Calculated properties

With HSE06 on r²SCAN geometries, we obtain for an O atom (bonded to 2 In and 2 Zn; 3.85 Å from the defect) at interstitial H (charge -1; as a hydroxyl; nearest metals Zn at 2.5 Å, Zn at 2.5 Å, In at 2.6 Å, Ga at 2.7 Å and Ga at 2.9 Å) in reduced-density amorphous InGaZnO4 (ρ = 5.53 g cm⁻³) (remark: such values missed their lab check; a learned potential made the glass; metals trap two of the electrons, and in HSE06 such forms are almost never as stable as charge +1) a ¹⁷O QCC (C_Q) of -2.15 MHz.